Relaxed structures from a DFT study of Mg on Si's site at the Si core of the basal 90° Shockley partial in SiC (P63mc)

They can include metastable forms and reference structures, such as a clean host or a free molecule. Learned potentials proposed many of the starting structures, and made any amorphous part.

The defect in the dipole's cell (C448MgSi447), relaxed in r2SCAN:
896
Lattice="19.5527 -20.1928 -1.5565 17.7566 20.1928 1.5522 0 0 12.3107" pbc="T T T"
Si 8.973 -2.385 -0.185
C 8.889 -5.501 -0.064
C 17.575 -17.964 -0.02
Si 19.37 -17.342 -0.013
C 19.455 -15.45 -0.013
Si 15.944 -14.789 -0.016
Si 21.244 -14.826 -0.013
C 15.973 -12.901 -0.014
C 21.283 -12.925 -0.013
Si 14.21 -12.265 -0.015
Si 19.513 -12.289 -0.013
Si 24.853 -12.314 -0.019
C 14.206 -10.395 -0.014
C 19.52 -10.398 -0.011
C 24.865 -10.404 -0.013
Si 12.431 -9.782 -0.016
Si 17.743 -9.764 -0.011
Si 23.083 -9.761 -0.01
Si 28.432 -9.765 -0.015
C 12.412 -7.91 -0.02
C 17.72 -7.873 -0.009
C 23.073 -7.853 -0.006
C 28.439 -7.834 -0.008
Si 8.883 -7.35 -0.036
Si 14.171 -7.278 -0.012
Si 19.489 -7.242 -0.006
Si 24.854 -7.208 -0.005
Si 30.229 -7.206 -0.015
C 14.13 -5.402 -0.007
C 19.436 -5.354 -0.002
C 24.824 -5.301 0.001
C 30.25 -5.281 -0.019
Si 10.644 -4.884 -0.018
Si 5.407 -4.812 -0.022
Si 15.875 -4.746 -0.002
Si 21.202 -4.71 -0.001
Si 32.071 -4.686 -0.014
Si 26.608 -4.637 0.021
C 10.652 -3.053 -0.007
C 5.488 -2.925 -0.019
C 15.774 -2.856 0.007
C 21.089 -2.817 0
C 32.144 -2.773 -0.021
Si 13.991 -2.252 0.008
Si 3.787 -2.239 0.009
Si 19.273 -2.2 0.005
Si 24.645 -2.123 0.009
Si 30.351 -2.107 -0.035
C 13.787 -0.365 0.032
C 19.069 -0.315 0.01
C 36.002 -0.302 -0.011
C 26.557 -2.71 0.062
C 4.051 -0.346 0.069
Si 5.931 0.243 0.122
Si 11.994 0.229 0.074
Si 27.491 0.587 0.058
Si 9.407 0.205 1.203
C 8.07 -3.026 1.363
C 8.97 2.095 1.414
C 20.229 -17.981 1.528
C 22.119 -15.469 1.527
C 16.805 -15.432 1.522
Si 23.921 -14.854 1.521
Si 18.585 -14.808 1.524
C 13.331 -12.874 1.524
C 18.623 -12.914 1.525
C 23.954 -12.943 1.521
Si 16.859 -12.278 1.525
Si 22.179 -12.299 1.525
C 11.552 -10.401 1.525
C 16.86 -10.397 1.526
C 22.19 -10.4 1.528
C 27.54 -10.412 1.523
Si 9.773 -9.802 1.521
Si 15.086 -9.771 1.526
Si 20.408 -9.764 1.529
Si 25.759 -9.76 1.527
C 9.765 -7.938 1.51
C 15.063 -7.89 1.526
C 20.389 -7.866 1.532
C 25.759 -7.84 1.533
Si 11.529 -7.32 1.525
Si 16.824 -7.254 1.53
Si 22.165 -7.231 1.534
Si 27.543 -7.193 1.536
C 6.255 -5.455 1.515
C 11.508 -5.46 1.53
C 16.772 -5.37 1.536
C 22.116 -5.339 1.538
C 27.545 -5.271 1.546
Si 8.028 -4.875 1.457
Si 13.242 -4.783 1.532
Si 18.528 -4.726 1.538
Si 23.888 -4.681 1.54
Si 29.362 -4.648 1.531
C 2.884 -2.871 1.539
C 13.168 -2.894 1.545
C 18.415 -2.834 1.543
C 23.778 -2.793 1.545
C 29.41 -2.729 1.527
Si 6.371 -2.358 1.526
Si 11.396 -2.309 1.528
Si 16.614 -2.216 1.548
Si 21.948 -2.177 1.544
Si 33.104 -2.171 1.52
C 1.34 -0.318 1.547
C 21.722 -0.298 1.544
C 33.344 -0.277 1.491
Si 19.921 0.324 1.548
Si 35.155 0.339 1.518
Si 29.9 0.449 1.504
C 3.352 2.192 1.549
C 19.743 2.217 1.549
C 30.073 2.317 1.541
Si 5.183 2.795 1.543
Si 10.757 2.757 1.517
Si 31.863 2.91 1.534
C 5.249 4.695 1.535
C 10.691 4.659 1.532
C 16.073 4.712 1.546
C 21.408 4.743 1.548
C 31.923 4.79 1.535
Si 7.058 5.305 1.509
Si 12.474 5.315 1.541
Si 17.846 5.352 1.546
Si 28.439 5.484 1.541
C 7.078 7.226 1.527
C 12.446 7.226 1.542
C 17.801 7.25 1.545
C 23.124 7.283 1.545
C 28.438 7.342 1.537
Si 10.657 7.852 1.538
Si 16.017 7.868 1.544
Si 21.347 7.885 1.544
Si 26.655 7.922 1.542
C 10.658 9.771 1.542
C 16.007 9.765 1.544
C 21.33 9.765 1.542
C 26.646 9.783 1.535
Si 14.23 10.402 1.544
Si 19.559 10.395 1.543
Si 24.868 10.386 1.538
C 14.249 12.311 1.546
C 19.571 12.287 1.543
C 24.866 12.253 1.534
Si 16.039 12.929 1.545
Si 21.347 12.898 1.541
C 16.091 14.826 1.547
C 21.387 14.781 1.542
Si 17.888 15.449 1.547
Si 16.249 17.995 1.548
Si 27.584 -2.119 1.58
C 11.156 -0.419 1.595
C 16.398 -0.331 1.564
Si 3.15 0.301 1.565
Si 14.577 0.285 1.587
Mg 25.235 0.435 1.614
C 14.389 2.178 1.554
C 24.979 2.469 1.559
Si 16.163 2.82 1.55
Si 21.496 2.851 1.551
Si 26.67 3.009 1.597
C 26.701 4.866 1.556
Si 23.159 5.398 1.55
C 17.998 17.347 1.553
C 27.892 -0.2 1.657
C 6.744 -0.523 1.757
C 8.276 -0.526 2.471
Si 8.807 -2.356 2.906
Si 8.882 -7.337 3.044
C 8.877 -5.477 3.019
Si 10.617 -4.828 3.05
C 30.762 -0.243 2.98
Si 32.537 0.368 3.031
Si 7.944 2.718 2.972
C 7.956 4.64 3.026
C 17.57 -17.964 3.057
Si 19.365 -17.342 3.064
C 19.452 -15.45 3.063
Si 15.951 -14.779 3.063
Si 21.242 -14.825 3.064
C 15.978 -12.896 3.064
C 21.282 -12.924 3.064
Si 14.212 -12.27 3.065
Si 19.512 -12.289 3.065
Si 24.855 -12.316 3.058
C 14.208 -10.399 3.065
C 19.519 -10.399 3.067
C 24.866 -10.405 3.065
Si 12.434 -9.787 3.063
Si 17.742 -9.765 3.067
Si 23.083 -9.762 3.067
Si 28.432 -9.764 3.064
C 12.419 -7.921 3.059
C 17.718 -7.874 3.069
C 23.073 -7.854 3.072
C 28.439 -7.833 3.074
Si 14.174 -7.279 3.064
Si 19.488 -7.243 3.072
Si 24.854 -7.207 3.072
Si 30.229 -7.205 3.073
C 14.133 -5.403 3.066
C 19.433 -5.355 3.077
C 24.823 -5.302 3.079
C 30.251 -5.282 3.078
Si 5.407 -4.818 3.064
Si 15.875 -4.744 3.074
Si 21.199 -4.712 3.078
Si 32.077 -4.694 3.07
Si 26.605 -4.628 3.08
C 5.493 -2.94 3.072
C 10.574 -2.934 3.058
C 15.772 -2.851 3.084
C 21.083 -2.821 3.083
C 32.161 -2.794 3.069
C 26.546 -2.695 3.082
Si 3.782 -2.248 3.079
Si 13.982 -2.246 3.089
Si 19.269 -2.199 3.083
Si 24.626 -2.13 3.095
Si 30.383 -2.116 3.061
C 3.97 -0.351 3.108
C 13.703 -0.364 3.144
C 19.056 -0.316 3.08
C 35.992 -0.301 3.067
Si 5.765 0.24 3.145
Si 0.5 0.321 3.088
Si 17.257 0.31 3.091
Si 22.563 0.333 3.093
C 6.068 2.13 3.066
C 11.666 2.121 3.088
C 17.079 2.204 3.087
C 22.377 2.237 3.092
C 32.701 2.258 3.064
C 27.539 2.399 3.143
Si 2.487 2.829 3.09
Si 13.459 2.782 3.093
Si 18.839 2.839 3.084
Si 24.105 2.917 3.086
Si 34.483 2.873 3.069
Si 29.277 3.022 3.091
C 13.381 4.681 3.083
C 18.749 4.728 3.084
C 24.036 4.806 3.107
C 29.308 4.867 3.076
Si 9.761 5.277 3.066
Si 15.163 5.334 3.085
Si 20.511 5.368 3.084
Si 25.787 5.444 3.094
Si 31.076 5.448 3.077
C 9.76 7.207 3.076
C 15.125 7.239 3.083
C 20.467 7.26 3.083
C 25.776 7.314 3.083
Si 7.979 7.86 3.07
Si 13.336 7.859 3.083
Si 18.688 7.876 3.083
Si 23.996 7.903 3.083
Si 29.315 7.931 3.079
C 13.332 9.768 3.083
C 18.673 9.765 3.082
C 23.985 9.771 3.078
Si 11.553 10.418 3.081
Si 16.9 10.398 3.082
Si 22.212 10.39 3.08
C 11.566 12.345 3.084
C 16.917 12.298 3.083
C 22.216 12.271 3.079
Si 18.699 12.917 3.083
Si 23.99 12.87 3.072
Si 13.363 12.952 3.082
C 18.75 14.808 3.085
C 13.404 14.856 3.082
Si 20.536 15.427 3.083
Si 15.216 15.468 3.084
C 15.316 17.369 3.084
Si 18.907 17.979 3.092
C 24.285 -0.338 3.209
Si 11.825 0.221 3.189
Si 27.831 0.594 3.453
Si 8.34 0.214 4.294
C 8.056 -3.005 4.496
Si 29.944 0.543 4.46
C 8.797 2.081 4.503
C 20.227 -17.98 4.602
Si 22.037 -17.361 4.607
C 22.119 -15.467 4.601
C 16.806 -15.434 4.601
Si 23.92 -14.852 4.596
Si 18.585 -14.809 4.603
C 13.325 -12.884 4.602
C 18.624 -12.914 4.604
C 23.953 -12.943 4.597
Si 16.859 -12.278 4.604
Si 22.179 -12.299 4.602
C 11.552 -10.404 4.6
C 16.86 -10.396 4.606
C 22.19 -10.4 4.606
C 27.539 -10.414 4.6
Si 9.774 -9.803 4.595
Si 15.086 -9.769 4.603
Si 20.408 -9.765 4.606
Si 25.76 -9.76 4.604
C 9.766 -7.941 4.582
C 15.062 -7.887 4.604
C 20.388 -7.868 4.61
C 25.759 -7.839 4.611
Si 11.528 -7.317 4.588
Si 16.824 -7.253 4.608
Si 22.164 -7.233 4.612
Si 27.539 -7.185 4.613
C 6.255 -5.46 4.596
C 11.507 -5.454 4.583
C 16.771 -5.37 4.613
C 22.115 -5.343 4.618
C 27.528 -5.25 4.625
Si 8.019 -4.866 4.556
Si 13.248 -4.794 4.606
Si 18.526 -4.726 4.616
Si 23.891 -4.694 4.628
Si 29.328 -4.608 4.607
C 2.886 -2.865 4.619
C 13.182 -2.915 4.617
C 18.413 -2.834 4.622
C 23.788 -2.819 4.643
C 29.326 -2.632 4.6
Si 11.416 -2.362 4.628
Si 6.375 -2.299 4.608
Si 16.615 -2.215 4.623
Si 21.943 -2.177 4.625
Si 33.115 -2.175 4.6
C 1.354 -0.318 4.636
C 16.41 -0.33 4.63
C 21.662 -0.299 4.617
C 33.337 -0.28 4.585
Si 14.601 0.288 4.645
Si 19.887 0.323 4.623
Si 35.148 0.339 4.604
C 3.366 2.187 4.632
C 14.404 2.181 4.627
C 19.728 2.219 4.625
C 24.962 2.274 4.645
C 30.138 2.39 4.608
Si 10.688 2.684 4.601
Si 5.203 2.78 4.627
Si 16.17 2.823 4.625
Si 21.478 2.858 4.619
Si 31.89 2.94 4.609
C 10.658 4.619 4.612
C 5.256 4.684 4.615
C 16.078 4.714 4.623
C 21.4 4.748 4.625
C 26.666 4.838 4.641
C 31.942 4.811 4.612
Si 7.065 5.292 4.588
Si 12.457 5.295 4.618
Si 17.848 5.354 4.623
Si 23.146 5.417 4.625
Si 28.426 5.457 4.624
C 7.081 7.218 4.604
C 12.438 7.215 4.619
C 17.803 7.251 4.622
C 23.117 7.294 4.624
C 28.429 7.323 4.618
Si 10.654 7.853 4.615
Si 16.018 7.869 4.621
Si 21.342 7.889 4.622
Si 26.652 7.919 4.62
C 10.658 9.772 4.618
C 16.008 9.766 4.621
C 21.328 9.768 4.62
C 26.645 9.779 4.613
Si 14.23 10.404 4.62
Si 19.558 10.396 4.621
Si 24.869 10.387 4.615
C 14.249 12.313 4.621
C 19.57 12.287 4.621
C 24.867 12.258 4.611
Si 16.039 12.93 4.621
Si 21.345 12.897 4.619
C 16.09 14.827 4.622
C 21.386 14.779 4.62
Si 17.888 15.451 4.624
C 17.996 17.35 4.629
Si 16.246 17.995 4.624
Si 27.363 -2.067 4.669
C 6.592 -0.403 4.687
Si 3.177 0.297 4.664
Si 25.069 0.359 4.653
Si 26.659 2.978 4.672
C 11.027 -0.532 4.839
C 26.876 -0.234 4.798
C 9.483 -0.553 5.514
Si 8.974 -2.384 5.971
C 17.578 -17.965 6.133
Si 19.371 -17.342 6.141
C 19.456 -15.45 6.141
Si 15.943 -14.791 6.138
Si 21.245 -14.826 6.142
C 15.972 -12.902 6.141
C 21.284 -12.925 6.142
Si 14.209 -12.268 6.139
Si 19.514 -12.289 6.142
Si 24.853 -12.315 6.136
C 14.206 -10.397 6.14
C 19.52 -10.399 6.145
C 24.865 -10.405 6.142
Si 12.431 -9.783 6.138
Si 17.743 -9.764 6.144
Si 23.083 -9.762 6.145
Si 28.433 -9.766 6.139
C 12.412 -7.911 6.135
C 17.719 -7.873 6.147
C 28.441 -7.837 6.146
Si 8.883 -7.349 6.119
Si 14.171 -7.278 6.143
Si 19.488 -7.243 6.149
Si 30.231 -7.209 6.137
C 8.889 -5.501 6.092
C 14.13 -5.402 6.149
C 30.256 -5.29 6.131
Si 10.644 -4.884 6.137
Si 5.407 -4.812 6.133
Si 32.075 -4.691 6.14
C 10.652 -3.053 6.148
C 5.487 -2.925 6.136
C 32.156 -2.783 6.132
Si 30.368 -2.113 6.117
C 35.999 -0.303 6.139
C 30.637 -0.217 6.055
Si 32.49 0.374 6.11
C 11.693 2.122 6.144
C 32.698 2.258 6.144
Si 7.955 2.721 6.091
C 7.96 4.643 6.126
Si 9.762 5.281 6.146
Si 7.979 7.859 6.147
C 23.074 -7.854 6.15
Si 24.856 -7.211 6.153
C 19.432 -5.355 6.155
C 24.828 -5.306 6.165
Si 15.875 -4.745 6.153
Si 21.197 -4.712 6.156
Si 26.611 -4.628 6.186
C 15.775 -2.855 6.163
C 21.077 -2.819 6.163
C 26.557 -2.691 6.244
Si 13.991 -2.252 6.163
Si 3.787 -2.239 6.164
Si 19.263 -2.198 6.163
Si 24.624 -2.128 6.187
C 13.789 -0.364 6.188
C 4.051 -0.346 6.224
C 19.047 -0.314 6.172
C 24.226 -0.274 6.169
Si 11.995 0.23 6.229
Si 0.493 0.322 6.161
Si 17.242 0.31 6.178
Si 22.482 0.342 6.154
C 6.099 2.139 6.183
C 17.074 2.203 6.169
C 22.35 2.241 6.163
C 27.52 2.359 6.215
Si 13.472 2.794 6.157
Si 18.834 2.838 6.165
Si 24.067 2.932 6.155
Si 34.482 2.87 6.15
Si 29.267 2.955 6.164
C 13.386 4.688 6.158
C 18.746 4.728 6.164
C 24.031 4.804 6.159
C 29.297 4.826 6.159
Si 15.166 5.337 6.16
Si 20.507 5.369 6.163
Si 25.781 5.449 6.171
Si 31.066 5.432 6.153
C 9.761 7.209 6.153
C 15.127 7.24 6.16
C 20.466 7.261 6.162
C 25.771 7.315 6.161
Si 13.337 7.858 6.157
Si 18.686 7.876 6.161
Si 23.994 7.906 6.161
Si 29.312 7.928 6.154
C 13.334 9.766 6.158
C 18.673 9.765 6.16
C 23.985 9.773 6.156
Si 11.555 10.413 6.158
Si 16.899 10.398 6.16
Si 22.211 10.39 6.158
C 11.571 12.333 6.16
C 16.916 12.299 6.16
C 22.216 12.271 6.157
Si 13.366 12.948 6.161
Si 18.698 12.918 6.16
Si 23.99 12.867 6.152
C 18.75 14.81 6.162
C 13.41 14.851 6.162
Si 20.537 15.43 6.161
Si 15.219 15.466 6.162
C 15.323 17.367 6.162
Si 18.908 17.979 6.171
Si 5.931 0.243 6.277
Si 27.161 0.545 6.513
Si 9.408 0.205 7.358
C 8.07 -3.026 7.518
Si 8.028 -4.875 7.612
C 33.351 -0.28 7.644
Si 25.079 0.534 7.58
C 8.97 2.095 7.569
C 20.229 -17.981 7.684
C 22.12 -15.469 7.683
C 16.809 -15.43 7.676
Si 23.921 -14.854 7.676
Si 18.588 -14.807 7.678
C 13.329 -12.874 7.678
C 18.625 -12.913 7.68
C 23.954 -12.944 7.677
Si 16.86 -12.277 7.678
Si 22.179 -12.299 7.681
C 11.551 -10.403 7.678
C 16.861 -10.396 7.681
C 22.19 -10.4 7.683
C 27.541 -10.415 7.678
Si 9.773 -9.801 7.676
Si 15.086 -9.771 7.68
Si 20.408 -9.765 7.684
Si 25.76 -9.763 7.682
C 9.765 -7.938 7.665
C 15.063 -7.889 7.681
C 20.389 -7.867 7.688
C 25.762 -7.845 7.688
Si 11.53 -7.32 7.68
Si 16.824 -7.254 7.686
Si 22.165 -7.232 7.689
Si 27.546 -7.197 7.689
C 6.255 -5.454 7.67
C 11.508 -5.46 7.685
C 16.771 -5.37 7.691
C 22.115 -5.34 7.695
C 27.555 -5.277 7.699
Si 13.242 -4.783 7.687
Si 18.526 -4.726 7.694
Si 23.888 -4.688 7.698
Si 29.379 -4.662 7.684
C 2.883 -2.87 7.695
C 13.168 -2.893 7.701
C 18.411 -2.834 7.703
C 23.77 -2.797 7.71
C 29.451 -2.762 7.681
Si 6.371 -2.358 7.681
Si 11.397 -2.308 7.684
Si 16.611 -2.215 7.706
Si 21.934 -2.181 7.705
Si 33.111 -2.174 7.674
Si 27.654 -2.104 7.747
C 1.337 -0.317 7.701
C 16.394 -0.33 7.726
C 21.691 -0.298 7.712
Si 3.148 0.301 7.72
Si 14.575 0.285 7.746
Si 19.896 0.325 7.713
Si 35.156 0.338 7.671
Si 29.931 0.398 7.654
C 3.351 2.192 7.704
C 14.388 2.179 7.71
C 19.732 2.218 7.707
C 30.09 2.292 7.698
C 24.917 2.389 7.709
Si 5.182 2.795 7.698
Si 10.757 2.757 7.672
Si 16.162 2.82 7.708
Si 21.477 2.861 7.704
Si 31.863 2.9 7.687
Si 26.66 3.002 7.736
C 5.249 4.694 7.69
C 10.691 4.659 7.687
C 16.073 4.712 7.702
C 21.401 4.748 7.705
C 31.925 4.784 7.69
C 26.669 4.856 7.718
Si 7.058 5.305 7.664
Si 12.474 5.315 7.697
Si 17.845 5.353 7.703
Si 23.15 5.404 7.706
Si 28.427 5.468 7.692
C 7.078 7.226 7.682
C 12.446 7.226 7.697
C 17.801 7.25 7.701
C 23.121 7.285 7.701
C 28.429 7.33 7.692
Si 10.657 7.852 7.693
Si 16.016 7.868 7.7
Si 21.344 7.886 7.7
Si 26.651 7.923 7.697
C 10.659 9.771 7.696
C 16.007 9.765 7.699
C 21.329 9.766 7.698
C 26.645 9.782 7.69
Si 14.23 10.401 7.698
Si 19.558 10.395 7.699
Si 24.867 10.387 7.693
C 14.249 12.31 7.699
C 19.57 12.287 7.699
C 24.866 12.254 7.689
Si 16.038 12.929 7.7
Si 21.346 12.899 7.696
C 16.091 14.825 7.701
C 21.386 14.782 7.697
Si 17.888 15.449 7.702
C 17.997 17.347 7.706
Si 16.249 17.994 7.701
C 11.157 -0.419 7.75
C 6.743 -0.523 7.913
C 28.17 -0.244 7.857
C 8.276 -0.526 8.626
Si 8.807 -2.356 9.061
Si 7.944 2.718 9.127
C 17.572 -17.963 9.215
Si 19.367 -17.341 9.22
C 19.453 -15.449 9.219
Si 15.957 -14.774 9.215
Si 21.242 -14.824 9.22
C 15.981 -12.892 9.219
C 21.282 -12.924 9.219
Si 14.214 -12.267 9.217
Si 19.512 -12.288 9.22
Si 24.855 -12.317 9.214
C 14.209 -10.397 9.219
C 19.519 -10.398 9.222
C 24.866 -10.406 9.22
Si 12.434 -9.786 9.216
Si 17.742 -9.765 9.222
Si 23.084 -9.763 9.223
Si 28.433 -9.766 9.22
C 12.418 -7.92 9.213
C 17.718 -7.874 9.224
C 23.075 -7.854 9.227
C 28.441 -7.837 9.228
Si 8.882 -7.336 9.199
Si 14.174 -7.279 9.218
Si 19.488 -7.243 9.227
Si 24.857 -7.211 9.226
Si 30.232 -7.21 9.229
C 8.877 -5.476 9.175
C 14.133 -5.403 9.222
C 19.433 -5.355 9.232
C 24.831 -5.306 9.228
C 30.259 -5.292 9.236
Si 5.407 -4.817 9.219
Si 10.617 -4.828 9.205
Si 15.874 -4.744 9.231
Si 21.198 -4.712 9.235
Si 32.083 -4.698 9.226
Si 26.616 -4.636 9.225
C 5.493 -2.94 9.227
C 10.574 -2.934 9.213
C 15.77 -2.852 9.241
C 21.08 -2.82 9.243
C 32.176 -2.8 9.227
C 26.57 -2.704 9.22
Si 3.782 -2.248 9.234
Si 13.981 -2.246 9.246
Si 19.267 -2.2 9.243
Si 24.675 -2.127 9.21
Si 30.407 -2.117 9.215
C 19.059 -0.316 9.25
C 35.991 -0.301 9.225
C 24.431 -0.24 9.162
C 30.815 -0.247 9.155
Si 0.499 0.321 9.245
Si 22.569 0.354 9.224
Si 32.562 0.366 9.196
C 6.068 2.13 9.222
C 11.666 2.121 9.244
C 17.08 2.204 9.246
C 22.366 2.243 9.245
C 32.715 2.259 9.22
Si 2.487 2.829 9.245
Si 13.459 2.782 9.249
Si 18.839 2.84 9.246
Si 34.49 2.874 9.223
Si 29.285 3.016 9.225
C 7.956 4.64 9.182
C 13.381 4.681 9.239
C 18.748 4.728 9.242
C 29.306 4.863 9.226
Si 9.762 5.277 9.221
Si 15.163 5.334 9.241
Si 20.509 5.369 9.244
Si 31.076 5.447 9.227
C 9.76 7.206 9.231
C 15.125 7.238 9.239
C 20.467 7.261 9.24
C 25.772 7.319 9.24
Si 7.979 7.858 9.225
Si 13.336 7.859 9.238
Si 18.687 7.876 9.239
Si 23.994 7.907 9.239
Si 29.313 7.929 9.23
C 13.333 9.767 9.238
C 18.673 9.765 9.238
C 23.984 9.774 9.233
Si 11.554 10.416 9.236
Si 16.899 10.398 9.238
Si 22.211 10.391 9.236
C 11.567 12.342 9.239
C 16.916 12.298 9.238
C 22.216 12.272 9.234
Si 13.364 12.95 9.237
Si 18.698 12.918 9.238
Si 23.989 12.87 9.228
C 18.749 14.809 9.24
C 13.407 14.852 9.237
Si 20.536 15.427 9.238
Si 15.218 15.467 9.239
C 15.322 17.367 9.239
Si 18.906 17.979 9.247
C 3.969 -0.35 9.263
C 13.701 -0.364 9.301
Si 5.764 0.24 9.3
Si 11.824 0.221 9.346
Si 17.257 0.311 9.254
C 27.538 2.388 9.274
Si 24.078 2.932 9.26
C 24.036 4.805 9.254
Si 25.782 5.455 9.251
Si 27.884 0.578 9.52
Si 8.339 0.213 10.449
Si 29.98 0.569 10.602
C 9.766 -7.94 10.738
Si 11.528 -7.317 10.744
C 11.507 -5.454 10.738
Si 8.019 -4.866 10.711
C 8.056 -3.005 10.651
C 29.333 -2.636 10.749
C 8.797 2.081 10.658
Si 7.065 5.291 10.743
C 20.228 -17.979 10.758
Si 22.037 -17.361 10.764
C 22.119 -15.467 10.757
C 16.806 -15.431 10.756
Si 23.92 -14.852 10.752
Si 18.586 -14.808 10.759
C 13.329 -12.876 10.756
C 18.624 -12.913 10.759
C 23.953 -12.943 10.753
Si 16.86 -12.277 10.759
Si 22.179 -12.299 10.758
C 11.553 -10.4 10.754
C 16.86 -10.395 10.761
C 22.19 -10.4 10.761
C 27.539 -10.414 10.756
Si 9.774 -9.802 10.751
Si 15.086 -9.769 10.758
Si 20.408 -9.764 10.762
Si 25.76 -9.761 10.76
C 15.062 -7.887 10.76
C 20.39 -7.866 10.765
C 25.759 -7.84 10.766
Si 16.824 -7.254 10.764
Si 22.167 -7.23 10.766
Si 27.541 -7.189 10.767
C 6.255 -5.46 10.752
C 16.771 -5.37 10.769
C 22.121 -5.338 10.77
C 27.532 -5.256 10.775
Si 13.248 -4.794 10.761
Si 18.526 -4.726 10.772
Si 23.898 -4.685 10.764
Si 29.333 -4.615 10.759
C 2.886 -2.865 10.775
C 13.181 -2.915 10.773
C 18.412 -2.835 10.779
C 23.81 -2.798 10.757
Si 11.415 -2.362 10.784
Si 6.374 -2.299 10.763
Si 16.614 -2.217 10.78
Si 21.962 -2.178 10.773
Si 33.117 -2.173 10.759
Si 27.385 -2.102 10.802
C 6.592 -0.403 10.842
C 1.354 -0.318 10.792
C 16.411 -0.331 10.789
C 21.736 -0.294 10.77
C 33.346 -0.278 10.756
Si 3.177 0.297 10.82
Si 14.601 0.287 10.802
Si 19.922 0.325 10.78
Si 35.153 0.34 10.767
Si 25.124 0.384 10.76
C 3.366 2.187 10.788
C 14.404 2.181 10.783
C 19.74 2.218 10.784
C 24.977 2.286 10.782
C 30.155 2.413 10.756
Si 10.687 2.684 10.756
Si 5.203 2.78 10.782
Si 16.171 2.823 10.783
Si 21.488 2.856 10.792
Si 26.666 2.997 10.784
Si 31.905 2.952 10.757
C 10.658 4.619 10.767
C 5.256 4.684 10.77
C 16.078 4.714 10.779
C 21.404 4.747 10.782
C 26.671 4.848 10.789
C 31.949 4.82 10.764
Si 12.457 5.295 10.774
Si 17.848 5.354 10.78
Si 23.149 5.417 10.786
Si 28.43 5.466 10.771
C 7.081 7.218 10.76
C 12.438 7.215 10.774
C 17.803 7.251 10.778
C 23.118 7.294 10.777
C 28.431 7.329 10.772
Si 10.655 7.852 10.771
Si 16.018 7.869 10.777
Si 21.343 7.889 10.778
Si 26.653 7.923 10.776
C 10.659 9.771 10.774
C 16.008 9.766 10.776
C 21.328 9.768 10.775
C 26.645 9.782 10.768
Si 14.23 10.404 10.776
Si 19.558 10.396 10.776
Si 24.868 10.388 10.771
C 14.248 12.313 10.777
C 19.569 12.287 10.776
C 24.867 12.258 10.766
Si 16.038 12.93 10.777
Si 21.345 12.898 10.774
C 16.09 14.826 10.779
C 21.386 14.78 10.775
Si 17.888 15.451 10.78
C 17.997 17.35 10.785
Si 16.246 17.995 10.781
C 26.919 -0.254 10.854
C 11.026 -0.532 10.994
C 9.483 -0.553 11.669
C 24.336 -0.313 12.213
C 30.604 -0.202 12.23
Si 7.955 2.721 12.246
Si 0.495 0.322 12.319
Si 17.254 0.31 12.33
Si 22.592 0.34 12.324
Si 32.491 0.384 12.273
C 6.099 2.139 12.338
C 11.693 2.122 12.299
C 17.079 2.203 12.324
C 22.386 2.239 12.323
C 32.695 2.265 12.301
C 27.545 2.384 12.328
Si 13.471 2.794 12.312
Si 18.841 2.837 12.324
Si 24.113 2.92 12.341
Si 34.483 2.873 12.306
Si 29.302 3 12.302
C 7.959 4.643 12.281
C 13.386 4.688 12.314
C 18.749 4.727 12.32
C 24.039 4.807 12.308
C 29.306 4.85 12.31
Si 9.762 5.281 12.301
Si 15.166 5.337 12.315
Si 20.512 5.367 12.321
Si 25.788 5.449 12.33
Si 31.077 5.445 12.304
C 9.761 7.209 12.308
C 15.126 7.24 12.315
C 20.468 7.26 12.317
C 25.776 7.317 12.316
Si 7.979 7.859 12.302
Si 13.337 7.858 12.312
Si 18.688 7.875 12.317
Si 23.996 7.904 12.316
Si 29.316 7.934 12.309
C 13.334 9.766 12.314
C 18.673 9.765 12.316
C 23.985 9.772 12.311
Si 11.555 10.413 12.315
Si 16.9 10.398 12.316
Si 22.212 10.39 12.313
C 11.571 12.334 12.319
C 16.917 12.299 12.316
C 22.216 12.271 12.312
Si 13.366 12.949 12.319
Si 18.699 12.918 12.316
Si 23.99 12.867 12.307
C 18.75 14.81 12.317
C 13.411 14.852 12.321
Si 20.537 15.43 12.317
Si 15.219 15.467 12.319
C 15.324 17.367 12.321
Si 18.908 17.979 12.327
